Simulation summary

Calculations on B in a void of the film (site 2, with 3 Ti, 2 Ge and 4 Si as neighbours) at a contact of amorphous Ti0.50(Si,Ge)0.50 on Si0.5Ge0.5, sample 16 with a tunnelling model on r2SCAN (VASP, relaxed) yield a base-10 logarithm of the contact resistivity in Ω·cm² of -9.16.

With the mean of r2SCAN and BEEF-vdW, we obtain for oxygen chemisorbed on a one-atom-thick tungsten overlayer on the (110) face of molybdenum at +1.6 percent strain an O adsorption energy at 1/4 ML coverage of -4.14 eV, a frequency of the oxygen vibration normal to the surface at 1/4 ML coverage of 490 cm⁻¹ and an energy cost of switching the first and second atomic layers with O on the surface of -0.12 eV per atom.

Calculations on the pathway for InBr insertion into the H3Si-SiH3 bond with CCSD(T) (PySCF, basis: cc-pV(T+d)Z) yield a singlet–triplet splitting of the attacking species of 310.08 kJ/mol.

Calculations on O/Mo(110) after exposure to 114 L of O2 at 400 K with kinetic Monte Carlo on r2SCAN (VASP, runs: 128) yield a surface coverage of O atoms of 0.78 ML.